First-principles data

With r2SCAN meta-GGA, we obtain for a-HfO<sub>2</sub> covered by crystalline Mo<sub>3</sub>Ta, interfacial oxygen 2 nm⁻² (remark: a learned potential made the glass; this method failed its lab check) a metal gate effective work function of 3.901 eV.
With r2SCAN+rVV10 with HSE06 band edges, we obtain for the Al(100)/CdZnTe<sub>2</sub>(001) [zincblende (100)] contact (remark: this method failed a lab check: a barrier's change between two metals on one substrate) an n-type Schottky barrier of 0.83 eV and a p-type Schottky barrier of 0.70 eV.
Calculations on Ni<sub>2</sub>B deposited on α-Ga<sub>2</sub>O<sub>3</sub>(0001) with r2SCAN meta-GGA yield an interface energy of 1.99 J m⁻².
With r2SCAN+rVV10 with HSE06 band edges, we obtain for the TeO<sub>2</sub>(110)/LaVO<sub>4</sub>(001) interface a valence band discontinuity ΔE<sub>v</sub> (positive if higher in the film) of 1.55 eV and a conduction band discontinuity ΔE<sub>c</sub> (positive if higher in the film) of 0.56 eV.
Calculations on In0.4375Ga0.5625P/In0.5625Al0.4375P on GaAs(001) with HSE06 + spin-orbit coupling yield a conduction band discontinuity ΔE<sub>c</sub> (positive if higher in the second layer) of 0.039 eV, a valence band discontinuity ΔE<sub>v</sub> (positive if higher in the first layer) of 0.209 eV, a calculated band gap E<sub>g</sub> of the first layer of 1.955 eV and a calculated band gap E<sub>g</sub> of the second layer of 2.203 eV.
Calculations on the a-Zn<sub>0.8</sub>Y<sub>0.2</sub>O<sub>1.1</sub>–GaN interface with r2SCAN with hybrid band edges (remark: a learned potential made the glass) yield a hole barrier height of 0.605 eV.
With r2SCAN with HSE06 band edges, we obtain for a-SiO<sub>2</sub> covered by AlOs (remark: a learned potential made the glass; doubtful) a p-type Schottky barrier of 5.225 eV.
Calculations on the interface of MgS<sub>0.8125</sub>Se<sub>0.1875</sub> with ZnSe<sub>0.8125</sub>Te<sub>0.1875</sub> grown on Hg<sub>0.1875</sub>Mg<sub>0.8125</sub>S(110) with HSE06 + spin-orbit coupling yield a conduction band discontinuity ΔE<sub>c</sub> (positive if higher in the second layer) of -0.486 eV, a valence band discontinuity ΔE<sub>v</sub> (positive if higher in the first layer) of -1.609 eV, a calculated band gap E<sub>g</sub> of the first layer of 4.114 eV and a calculated band gap E<sub>g</sub> of the second layer of 2.020 eV.
With r2SCAN+rVV10, we obtain for R-3 BaSnF6(01-12) on F-43m CdSe(110) a work of separation W<sub>sep</sub> of 0.36 J m⁻², a shortest nearest-neighbour distance across the interface of 2.18 angstrom and an interface dipole Δ of 0.38 eV.
Calculations on ZrGe deposited on 4H-SiC(000-1) with r2SCAN meta-GGA yield an interface energy of 1.97 J m⁻².
Calculations on a-Al<sub>2</sub>O<sub>3</sub> covered by crystalline Hf<sub>3</sub>NbN<sub>4</sub>, interfacial oxygen 2 nm⁻² with r2SCAN meta-GGA (remark: a learned potential made the glass; this method failed its lab check) yield a metal gate effective work function of 3.741 eV.
Calculations on the interface of GaSb with GaAs<sub>0.4375</sub>Sb<sub>0.5625</sub> grown on GaSb(001) with HSE06 + spin-orbit coupling yield a conduction band discontinuity ΔE<sub>c</sub> (positive if higher in the second layer) of -0.414 eV, a valence band discontinuity ΔE<sub>v</sub> (positive if higher in the first layer) of 0.058 eV, a calculated band gap E<sub>g</sub> of the first layer of 0.589 eV and a calculated band gap E<sub>g</sub> of the second layer of 0.234 eV.
Calculations on Pm-3m YB6(110) on I-42d CdSiAs2(101) with r2SCAN+rVV10 (remark: this method failed a lab check: work of separation) yield a work of separation W<sub>sep</sub> of 1.07 J m⁻².
Calculations on KTaO3/BaTi0.75Ge0.25O3 on SrTiO3(001) with a dielectric-dependent hybrid + spin-orbit coupling (remark: this method failed a lab check: barrier for electrons) yield a conduction band discontinuity ΔE<sub>c</sub> (positive if higher in the second layer) of 0.133 eV.
Calculations on NiAl deposited on GaSb(001) with r2SCAN meta-GGA yield an interface energy of 1.39 J m⁻².
Calculations on monoclinic Al<sub>2</sub>O<sub>3</sub>(100) on IrO<sub>2</sub>(101) with r2SCAN+rVV10 (remark: an idealized interface; this method failed its lab check) yield a relaxed-ion inverse interface capacitance of 1.0 m²/F and a relaxed-ion EOT penalty of 0.3 angstrom.